compound & space group & theory & result \\
\hline
La(OH)2Cl & P2_1/m, no. 11 & r2SCAN meta-GGA & STH level depth 2.55 eV; EST (hole) 0.68 eV \\
NaCl-type potassium iodide & - & r2SCAN+rVV10 & STH level depth 1.84 eV; EST (hole) 0.45 eV; activation energy for hole hopping 0.24 eV \\
InAsO4·H2O & P-1, no. 2 & r2SCAN meta-GGA & STH level depth 2.09 eV; EST (hole) 0.88 eV \\
NaInP2O7 & P2_1/c, no. 14 & r2SCAN meta-GGA & STH level depth 2.41 eV; EST (hole) 0.93 eV \\
cesium dithionate & P6_3mc, no. 186 & r2SCAN meta-GGA & STH level depth 2.89 eV; EST (hole) 1.20 eV \\